formula, symmetry, case, method, remark, result, experimental value
Al4PbBaS8, "P422, no. 89", +1.5% biaxial strain parallel to (100), MACE-MPA-0 (machine-learned potential), -, E_strain 2.803 meV atom⁻¹; direction-averaged in-plane stress σip (positive for tension) 1.177 GPa, -
CuRuW, "I4mm, no. 107", +2% biaxial strain parallel to (110), PBEsol, -, D(E) averaged from about 0.2 eV below to about 0.2 eV above EF 0.925 states/eV per atom; mean Fermi speed 2.136 10⁵ m/s; E_strain 17.10 meV atom⁻¹; direction-averaged in-plane stress σip (positive for tension) 9.832 GPa, -
Al2Ba3Ge2, "Immm, no. 71", -, HISS, -, volume 31.9 Å^3/atom, -
SnMnTl4F12, "R-3m, no. 166", at 6 GPa, vdW-DF-cx, -, net spin moment 0.17 μ_B/atom, -
Co2MnGe, "Fm-3m, no. 225", -1.6% biaxial strain parallel to (001), BLYP, -, D(E) averaged from about 0.2 eV below to about 0.2 eV above EF 0.355 states/eV per atom; mean Fermi speed 4.821 10⁵ m/s; degree of spin polarisation around EF 82.80 %; maximum local spin moment 3.021 μ_B; E_strain 3.720 meV atom⁻¹; direction-averaged in-plane stress σip (positive for tension) -3.150 GPa, "unstrained Co2MnGe (Fm-3m): ordered moment 3.61 μB (for Mn, spin moment, neutron scattering)"
HfCa2O4, "I4/mmm, no. 139", -, HSE06, -, calculated bandgap 5.06 eV, -
Ni2Pt5Si2Ge2, "P3m1, no. 156", -, mBEEF, doubtful: it includes the strain energy of another functional's geometry, enthalpy of formation -0.48 eV per atom, -
ordered Ta0.5Nb0.5I3Br, "C2, no. 5", +0.75% axial strain in the [010] direction, HSE06+D3, -, volume 36.3 Å^3/atom, -